{"compound": "amorphous InGaZnO₄ generated with a cooling rate of 3 K/ps", "system": "O atom (bonded to 1 In, 1 Ga and 2 Zn; 3.23 Å from the defect) at an O vacancy (charge +2; the missing O was bonded to 1 In and 2 Ga; nearest metals Ga at 2.4 Å, Zn at 2.7 Å, Ga at 2.7 Å, In at 2.8 Å and Zn at 2.8 Å)", "method": "r2SCAN", "remark": "not checked against measurements; a learned potential made the glass; without the cell's charged background, about 0.2 eV higher per unit of positive charge; with the core hole its sign may differ", "initial-state ΔBE(O 1s) vs. the O mean in the defect-free film [eV]": 0.50, "O 1s binding energy shift in the initial-state approximation, relative to the same atom without the defect [eV]": 0.04}
{"compound": "amorphous In-Ga-Zn-O (In:Ga:Zn = 5:1:3)", "system": "O atom (bonded to 2 In and 2 Zn; 2.99 Å from the defect) at an O vacancy (charge +2; the missing O was bonded to 2 In and 2 Zn; nearest metals Zn at 2.3 Å, In at 2.6 Å, Zn at 2.8 Å, In at 2.8 Å and Ga at 3.1 Å)", "method": "r2SCAN", "remark": "not checked against measurements; a learned potential made the glass; includes a lasting rearrangement of the glass; without the cell's charged background, about 0.2 eV higher per unit of positive charge; with the core hole its sign may differ", "initial-state ΔBE(O 1s) vs. the O mean in the defect-free film [eV]": 0.57, "O 1s binding energy shift in the initial-state approximation, relative to the same atom without the defect [eV]": 0.21}
{"compound": "amorphous In-Zn-O with In:Zn = 2:1", "system": "O atom (bonded to 2 In and 2 Zn; 2.80 Å from the defect) at an O vacancy (charge 0; the missing O was bonded to 2 In and 2 Zn; nearest metals In at 1.7 Å, Zn at 2.2 Å, In at 2.4 Å, Zn at 2.6 Å and Zn at 3.3 Å)", "method": "r2SCAN", "remark": "not checked against measurements; a learned potential made the glass; with the core hole its sign may differ", "initial-state ΔBE(O 1s) vs. the O mean in the defect-free film [eV]": -0.04, "O 1s binding energy shift in the initial-state approximation, relative to the same atom without the defect [eV]": 0.31}